{"formula": "rhombohedral AgPt₂NiSc₄", "sg": "#166", "xc": "r2SCAN", "perceptual lightness L*": 68, "CIELAB a*": 6, "b*": 16, "colour coordinate C* (CIELAB)": 17}
{"formula": "tetragonal MoSnO₄", "sg": "#109", "xc": "r2SCAN", "perceptual lightness L*": 42, "CIELAB a*": -3, "b*": -9, "colour coordinate C* (CIELAB)": 10}
{"formula": "orthorhombic AgPt₃Ba₄", "sg": "#25", "xc": "r2SCAN", "perceptual lightness L*": 70, "CIELAB a*": -1, "b*": -1, "colour coordinate C* (CIELAB)": 2}
{"formula": "LaAuZn2Ge", "sg": "I4mm", "xc": "r2SCAN", "perceptual lightness L*": 79, "CIELAB a*": 0.00, "b*": 2, "colour coordinate C* (CIELAB)": 3}